| Compound | Case | Method | Remark | Result |
|---|---|---|---|---|
| bare a-InGaZnO₄ surface | O atom (bonded to Ru) of intact adsorbed RuO4, coverage 0.86 per nm² | r2SCAN on r2SCAN+rVV10 geometries | one small patch, and a learned potential made the glass | Bader charge of O (ground state) -0.47 e |
| surface of dried amorphous SiO₂, with exposed Si atoms under strain and 1.4 free OH per square nanometre | C atom (in C5H13AlO; bonded to 3 H and C; one of 2 alike) of reacted AlMe2(OiPr) (inserted into a surface Si-O bond), coverage 0.69 per nm² | HSE06 ΔSCF on r2SCAN+rVV10 geometries | not checked against measurements; one small patch, and a learned potential made the glass; the surface is metastable, as it has a lower form; other products may be lower | core-level C 1s binding-energy shift (relative to C bonded to 3 H and C in gaseous AlMe2(OiPr)) 0.91 eV |